As vacancy near the interface of Al2O3 on cation-terminated In0.5Ga0.5As(001), d = 4.9 Å from interface 1 on the In0.5Ga0.5As side, upper In0.5Ga0.5As (001) face with cation termination contacting Al2O3, 2×Ga + 2×In coordination | TASK (remark: one site in one model; one charge is only metastable; includes a wider rearrangement of the stack; not converged with the cell's size; the same calculation in HSE06 missed its lab check) | +3/+1 CTL relative to the In0.5Ga0.5As VBM -0.61 eV | +2/+1 CTL relative to the In0.5Ga0.5As VBM -0.85 eV